r2SCAN predicts that Mg impurity in cubic tungsten mononitride in Pm-3m (element-rich limits at μ_i = μ_i(pure element) or where a vacancy formation energy reaches zero, other compounds neglected) (remark: not checked against measurements; this route is in doubt) has an equilibrium activation energy for diffusion by the interstitial mechanism, relative to its most stable site (W-rich limit) of 7.66 eV and an equilibrium activation energy for diffusion by the interstitial mechanism, relative to its most stable site (N-rich limit) of 7.66 eV. r²SCAN+rVV10 predicts that H-terminated Ge(110) (one H per top Ge atom) with 4.4 H per nm² replaced by Br (1.36 nm² surface cell) has a back bonds broken per computational cell of 0. HSE06 predicts that Hg on Si's site in zinc-blende SiGe in F-43m (an ordered alloy, charge -1, spin 1/2, about Cs symmetry) (remark: sensitive to the k-mesh) has a total spin population on the Ge atoms of 0.61 electrons, a total spin population on the Hg atoms of 0.12 electrons and a total spin population on the Si atoms of 0.27 electrons. HSE06//r²SCAN+rVV10 gives hydroxylated α-Al2O3(1-102), with 4.1 terminal OH and 4.1 bridging OH per nm², after adsorbing 0.8 HF per nm² (1.22 nm² surface cell) (remark: the starting surface has a lower form) a vacuum-referenced VBM of the slab's upper half of -7.38 eV and a conduction band minimum of the slab's upper half relative to vacuum of -1.10 eV. r²SCAN on r²SCAN+rVV10 geometries predicts that an Al atom (bonded to O and 2 C, and to O of the surface) of intact adsorbed AlMe2(OiPr) on clean MgO(100) surface (at a coverage of 0.71/nm²) has a net Bader charge of the aluminum atom in the ground state of 2.37 e, a QTAIM charge of Al in the presence of the core hole, including the hole's charge of 2.58 e and a Bader electrons gained by the adsorbate upon core-hole creation (overestimates the charge transfer) of 0.20. RPBE on rescaled r²SCAN geometries gives a free-standing 0.37 nm thick (10-10) film of NbSi2 in P6222 (5 atomic layers, both faces Si-terminated and cut 0.66 Å above the next Si layer, 300 K, current along [0001]) (remark: not checked against measurements) a conductance per unit width in the ballistic limit of 1.84 G₀/nm, a ballistic conductance per unit area of 0.382 ×10¹⁵ S/m², a per-area ballistic conductance ratio (G/A)/(G/A)_bulk of 1.12 and a conductivity normalised by its bulk value at the same constant τ of 1.15. r²SCAN+rVV10 on r²SCAN geometries predicts that an extra Mn atom in organosilicate glass (SiCOH) with one methyl group to each Si (charge +1, mean over cells) (remark: not checked against measurements; the glass is a bond-switching model) has an overall barrier to travel 10 Å from the most stable position of 1.07 eV. LAK on r²SCAN geometries predicts that a Zn atom (bonded to 5 O at 1.96 to 2.19 Å) in amorphous gallium-zinc oxide (1:2 Ga:Zn) (defect-free, melt-quenched sample 3) (remark: such values missed their lab check; a learned potential made the glass) has an electric quadrupole interaction constant C_Q(⁶⁷Zn) of 12.3 MHz. LC-ωPBE-D3(BJ)/SMD//B3LYP-D4 gives the wet-etch step in which aqueous F⁻ with NH4⁺ cleaves the Si-Si bond of SiF3-SiH3 (cluster model of Si) (1 M pre-complexed etchant, +3 explicit H2O, associative route) (remark: this method missed its lab check) a relative Gibbs energy of the pre-reactive complex (25 °C, separated reactants as zero) of 32.8 kJ mol⁻¹, a Gibbs free energy at 25 °C of adduct intermediate Int1 referenced to the infinitely separated reactants of -24.0 kJ mol⁻¹, a ΔG_TS2 relative to the free reactants (Si-O bond forming, T = 25 °C) of 6.3 kJ mol⁻¹, a free energy of intermediate 2 (an adduct) with respect to the isolated reactants at 25 °C of 0.6 kJ mol⁻¹, a Gibbs free energy of the Si–Si-cleavage TS3 relative to the free reactants at 25 °C of 74.9 kJ mol⁻¹ and a Gibbs free energy of intermediate 3 (bond cleaved, new group on the central atom) relative to the separated reactants at 25 °C of 57.1 kJ mol⁻¹. transition-state theory on RPBE with PBEsol's prefactor gives a lone Y ad-atom on Ti(0001) (remark: the same calculation in r2SCAN+rVV10 missed its lab check on barriers; only a scale, as the barrier is under 3 kT) a single-path hopping rate in the most favorable direction at 25 °C of 1.1e+11 s⁻¹, a single-path hopping rate in the most favorable direction at 100 °C of 1.7e+11 s⁻¹, a single-path hopping rate in the most favorable direction at 250 °C of 2.9e+11 s⁻¹ and a single-path hopping rate in the most favorable direction at 400 °C of 3.8e+11 s⁻¹. r²SCAN+rVV10 gives the reaction O-H* + Zr(NEtMe)4 → O-Zr(NEtMe)3* + HNEtMe (first ligand exchange) on amorphous InGaZnO4 with 6.9 OH per nm² (1.16 nm² cell) (remark: crowded by its periodic images; one patch of a glass that a learned potential made) a zero-point correction to the adsorption energy of the unreacted molecule of 0.00 eV. r2SCAN gives the copper-sulfur pair (Cu_Zn–S_O) in wurtzite zinc(II) oxide in P63mc (lowest-energy structure taken separately for each charge) (remark: not checked against measurements) a lowest eigenvalue of the elastic dipole tensor in charge state +1, with the Fermi level at the VBM (positive for lattice expansion) of 9.6 eV, an intermediate principal value of the force dipole tensor (elastic dipole, positive for dilation of the crystal) in the +1 charge state, E_F at the valence band top of 10.3 eV and a maximum principal elastic dipole, charge +1, E_F − E_VBM = 0 (positive for expansion) of 13.6 eV. r²SCAN+rVV10 gives the reaction AlMe3 → AlMe2* + Me* (dissociative adsorption) on bare siloxane-terminated α-quartz SiO2(0001) (1.44 nm² supercell) (remark: one edge is a state of the slab's back) a computed thin-slab band gap with surface states for the starting surface of 6.52 eV. transition-state theory on RPBE with r²SCAN+rVV10's prefactor predicts that a single In adatom at an A step (with a square microfacet) of Ir(111) (remark: the same calculation in r2SCAN+rVV10 missed its lab check on barriers; only a scale, as the barrier is under 3 kT) has a rate constant k(25 °C) per path for descent of the step by hopping of 9.6e+11 s⁻¹, a rate constant k(100 °C) per path for descent of the step by hopping of 9.6e+11 s⁻¹, a rate constant k(250 °C) per path for descent of the step by hopping of 9.6e+11 s⁻¹ and a rate constant k(400 °C) per path for descent of the step by hopping of 9.6e+11 s⁻¹. LAK on r²SCAN geometries predicts that a Ga atom (neighbours O at 1.81, 1.84 and 1.90 Å; H at 1.59 Å; nearest metal Zn at 2.95 Å; 1.59 Å from the defect) at an O vacancy holding one H (charge -1; as H on metal; the missing O was bonded to 2 In and 1 Ga; nearest metals In at 1.8 Å, In at 1.8 Å, Ga at 2.1 Å, In at 3.1 Å and Ga at 3.2 Å) in amorphous In-Ga-Zn-O (In:Ga:Zn = 4:2:3) (remark: such values missed their lab check; a learned potential made the glass; it may ionize in a larger cell; metals trap two of the electrons, and in HSE06 such forms are almost never as stable as charge +1) has a C_Q(⁷¹Ga) of 30.3 MHz and a η_Q of 0.42. rev-vdW-DF2//r²SCAN+rVV10 gives the etch step (*C)2(*CH)CH + H(g) → (*C)2CH2 + *CH• (H• breaking the C-C dimer bond) on H-saturated diamond(100)-(2×1) dimer rows, one H per dimer atom (1.01 nm² surface cell) (remark: r2SCAN+rVV10 missed its lab check on barriers; semilocal DFT tends to lower or remove radicals' barriers) an activation energy from the adsorbed state of 1.38 eV, a TS energy relative to separated reactants of 1.28 eV, an activation barrier in the reverse direction of 1.99 eV and an effective barrier, defined as the largest rise from any state to a later state of 1.38 eV. DD-PBE0 on HSE06 geometries predicts that Sc on La's site in hexagonal La2O3 in P-3m1 (charge -1, spin 1/2, about Cs symmetry, nucleus: La with 7 O at 2.34 to 2.84 Å, with the most spin) (remark: hardly checked against measurements for such a metal; the cell is far too small for this state; the orbital term is left out, and may be large; the isotropic part lacks core polarization) has an A_iso(¹³⁹La) of 9.86 MHz and an anisotropic ¹³⁹La hyperfine coupling constant b (A∥ = a + 2b) of 4.99 MHz. rev-vdW-DF2 gives Ti(CH3)Cl3* + SiH3* → Ti(CH3)Cl2* + SiH3Cl* over Si/Ti-terminated C54 TiSi2(131), with the axes ordered a < b < c (remark: the barrier may be too low, as DFT didn't follow the whole path) a d_TS(Ti-Cl), breaking bond of 3.26 Å, a TS Cl···Si distance (bond formation) of 2.20 Å, an imaginary frequency of the transition state (magnitude, rigid slab) of 61 cm-1, a net QTAIM charge on the adsorbate in the transition state of -0.73 e and a ΔZPE‡ (forward) of 0.00 eV. G0W0@ωB97X-D3(BJ)//ωB97X-D3(BJ) predicts that gaseous InFCl (name: chlorofluoroindium) (remark: not checked against measurements) has a vertical ionization energy from occupied level 1 (counted from the HOMO, degenerate levels as one) of 9.6 eV, a vertical ionization energy from occupied level 2 (counted from the HOMO, degenerate levels as one) of 11.9 eV, a vertical ionization energy from occupied level 3 (counted from the HOMO, degenerate levels as one) of 12.7 eV, a vertical ionization energy from occupied level 4 (counted from the HOMO, degenerate levels as one) of 13.4 eV, a vertical ionization energy from occupied level 5 (counted from the HOMO, degenerate levels as one) of 13.6 eV and a vertical ionization energy from occupied level 6 (counted from the HOMO, degenerate levels as one) of 13.8 eV. harmonic transition-state theory on rev-vdW-DF2 predicts that the reaction Ni(Me-amd)* → Ni(CH3NC(CH3)NCH2)* + H* on Al-terminated NiAl(100) (Me-amd: N,N'-dimethylacetamidinate) (remark: this method missed its lab check on barriers; the barrier may be too low, as DFT didn't follow the whole path) has a log10 of the forward rate constant in s⁻¹ at 200 °C of 7.9, a log10 of the forward rate constant in s⁻¹ at 300 °C of 8.8, a log10 of the forward rate constant in s⁻¹ at 400 °C of 9.5 and a log10 of the reverse reaction rate per site in s⁻¹ at unit coverages and 300 °C of 5.7. r²SCAN+rVV10 with HSE06 band edges gives a substitutional indium impurity at the bismuth site (In_Bi) in monoclinic BiSbTe3 in P2/m (ordered alloy, under the most favorable growth conditions for the defect, Δμ_In = -0.72 eV and Δμ_Bi = -0.34 eV relative to the elemental phases) (remark: an unsure finite-size correction; not checked against measurements) a formation energy at the VBM for charge state 0 of 0.13 eV and a defect formation enthalpy with the Fermi energy at midgap of 0.13 eV. HSE06 on r²SCAN geometries gives Fe on Al's site at the Al core of the 90° Shockley partial in AlAs in F-43m (Burgers vector 1/6⟨112⟩, line along ⟨110⟩, glide plane (111), core structure: glide set, with the double-period reconstruction, one defect per 16.1 Å of line) (remark: the same calculation in r2SCAN missed its lab check in Si) a defect–dislocation interaction energy at defect charge q = 0, with attraction counted as positive of 0.70 eV. r²SCAN+rVV10 predicts that Ag(100) slab, initially bare, with F surface coverage of 24.1 atoms per square nanometre (1.33 nm² surface cell) (remark: a rebuilt layer, which a real surface needn't reach) has an initial mean Bader charge of surface Ag later bonded to 4 added F of 0.01 e, an avg. Bader partial charge, surface Ag carrying 4 added F, after modification of 0.48 e, a mean Ag–Ag back-bond length before modification, for back bonds that stay intact, surface Ag bonded to 4 of the added F of 2.882 Å and a mean d(Ag–Ag) of intact back bonds, post-modification, surface Ag with 4 added F of 2.944 Å. HSE06 predicts that the carbon-titanium pair (C_Si–Ti_Si) in beta-trisilicon tetranitride (net magnetization 1 μB (q = -1), 0 μB (q = -2), metastable geometry for q = -1) (remark: the spin is unsure; a lower electronic state was found; such energies were too low in their lab check) has a vertical emission energy for radiative electron capture at charge state -1 of 1.07 eV, a vertical optical ionization energy, electron to the conduction band, initial charge state -2 of 3.77 eV, an E_em^vert (h⁺ capture, initial q = -2) of 2.00 eV and a vertical valence-band-to-defect transition energy, initial charge -1 of 4.70 eV.